crystal, symmetry, system, method, remark, net magnetic moment μ [μ_B/atom]
Ag2RuBr6, R-3, -, optPBE-vdW, -, 0.2
triclinic Cu₃As₂O₈, P1̄, -, GGA-PBEsol, not the ground state, 0.2
tetragonal K₃FeO₄, I4/mmm, -, LAK, -, 0.6
orthorhombic Hf₂TiCrN₄, Pmm2, -, r²SCAN, -, 0.3
trigonal Rb₂NaMnH₆, P3̄m1, -, HSEsol, -, 0.2
orthorhombic BaSrRu₂O₆, Imm2, -, GGA-PBEsol, -, 0.3
orthorhombic MnFe₅CoNi, Immm, -1.5% (001) biaxial strain, GGA-PBEsol, -, 2.0
tetragonal Fe₂WCSn, P4/mmm, -, mBEEF, -, 0.8
orthorhombic CoC₄N₂H₄Cl₂, Cmmm, -, HISS, -, 0.1
Fe5Sn, Cmmm, -, GGA-PBEsol, -, 1.8
tetragonal Hf₃FeRh₂, P4/mmm, +2.4% (001) biaxial strain, AM05, -, 0.1
orthorhombic Fe₆In₂SnPb₃, Imm2, -, DFT-LDA, not the ground state, 1.1
Ca3Fe2PbO9, P-3m1, -, r²SCAN, -, 0.4
monoclinic MnBPb, P2₁/m, 90° magnetic spiral, AM05, -, 0.0
Cd6MnTe7, R3m, -, GGA-PBEsol, -, 0.4
rhombohedral LaCuF₆, R3̄m, -, r²SCAN0, -, 0.2